the gas-phase dissociation TiMe4 → TiMe3 + CH3; ωB97M-V//ωB97X-D3(BJ) (remark: not checked against measurements); BDE at 0 K: 2.60 eV
the gas-phase dissociation As(OMe) → As + OCH3; CCSD(T)//ωB97X-D3(BJ) (remark: not checked against measurements); BDE at 0 K: 2.65 eV
the gas-phase dissociation n-C5H12 → nBu + CH3, parent molecule: pentane; r²SCAN-D4//ωB97X-D3(BJ) (remark: not checked against measurements); BDE at 0 K: 3.39 eV
the gas-phase dissociation CoMe(CO) → Co(CO) + CH3; B2GP-PLYP-D3(BJ)//ωB97X-D3(BJ) (remark: not checked against measurements); BDE at 0 K: 3.01 eV
the gas-phase dissociation CrF5 → CrF4 + F; B2GP-PLYP-D3(BJ)//ωB97X-D3(BJ) (remark: not checked against measurements); BDE at 0 K: 1.56 eV
the gas-phase dissociation BH(CO) → BH + CO; r²SCAN-D4//ωB97X-D3(BJ) (remark: not checked against measurements); BDE at 0 K: 2.84 eV
gas-phase dissociation Sc(OMe)3 → Sc(OMe)2 + OCH3; B2GP-PLYP-D3(BJ)//ωB97X-D3(BJ) (remark: not checked against measurements); BDE at 0 K: 4.92 eV
gas-phase dissociation AsHPh → AsPh + H; B2GP-PLYP-D3(BJ)//ωB97X-D3(BJ) (remark: not checked against measurements); BDE at 0 K: 2.81 eV
gas-phase dissociation TaF5(NCMe) → TaF5 + MeCN, NCMe: acetonitrile; r²SCAN-D4//ωB97X-D3(BJ) (remark: not checked against measurements); BDE at 0 K: 0.96 eV
vapor-phase Cr(CO)2 splitting into neutral Cr(CO) and CO fragments; r²SCAN-D4//ωB97X-D3(BJ) (remark: not checked against measurements); BDE at 0 K: 1.02 eV
the gas-phase dissociation Se(SiH3)2 → Se(SiH3) + SiH3; B2GP-PLYP-D3(BJ)//ωB97X-D3(BJ) (remark: not checked against measurements); BDE at 0 K: 3.26 eV
splitting of a free ZnCl2(C2H4) molecule into neutral ZnCl(C2H4) and Cl fragments; ωB97M-V//ωB97X-D3(BJ) (remark: not checked against measurements); BDE at 0 K: 4.29 eV
Al + SiH3 dissociation channel of the isolated Al(SiH3) molecule; r²SCAN-D4//ωB97X-D3(BJ) (remark: not checked against measurements); BDE at 0 K: 2.21 eV
gas-phase dissociation Me2CO → CH3CO + CH3, parent molecule: acetone; PBE0-D3(BJ)//ωB97X-D3(BJ) (remark: not checked against measurements); BDE at 0 K: 3.52 eV
gas-phase dissociation SnCl3(NEt2) → SnCl2(NEt2) + Cl; r²SCAN-D4//ωB97X-D3(BJ) (remark: not checked against measurements); BDE at 0 K: 3.14 eV
gas-phase dissociation Pd(allyl)F → PdF + allyl; PBE0-D3(BJ)//ωB97X-D3(BJ) (remark: not checked against measurements); BDE at 0 K: 2.71 eV
the gas-phase dissociation Ru(C2Me2)(CO)4 → Ru(C2Me2)(CO)3 + CO, C2Me2: 2-butyne; r²SCAN-D4//ωB97X-D3(BJ) (remark: not checked against measurements); BDE at 0 K: 0.95 eV
gas-phase dissociation FeCp(NH2) → FeCp + NH2; r²SCAN-D4//ωB97X-D3(BJ) (remark: not checked against measurements; a ground state's spin is unsure); BDE at 0 K: 3.52 eV
the gas-phase dissociation SnCl3(NiPr2) → SnCl2(NiPr2) + Cl; ωB97M-V//ωB97X-D3(BJ) (remark: not checked against measurements); BDE at 0 K: 3.35 eV
the gas-phase dissociation CHFI2 → CHI2 + F; B2GP-PLYP-D3(BJ)//ωB97X-D3(BJ) (remark: not checked against measurements); BDE at 0 K: 4.35 eV
splitting of a free CF3Cl molecule into neutral CF2Cl and F fragments; PBE0-D3(BJ)//ωB97X-D3(BJ) (remark: not checked against measurements); BDE at 0 K: 5.09 eV
splitting of a free C2H5F molecule into neutral CH2FCH2 and H fragments, parent molecule: fluoroethane; B2GP-PLYP-D3(BJ)//ωB97X-D3(BJ) (remark: not checked against measurements); BDE at 0 K: 4.27 eV
gas-phase dissociation Si(NEt2)(OMe)3 → Si(NEt2)(OMe)2 + OCH3; B2GP-PLYP-D3(BJ)//ωB97X-D3(BJ) (remark: not checked against measurements); BDE at 0 K: 5.25 eV
the gas-phase dissociation SiF(NH2)3 → Si(NH2)3 + F; CCSD(T)//ωB97X-D3(BJ) (remark: not checked against measurements); BDE at 0 K: 7.10 eV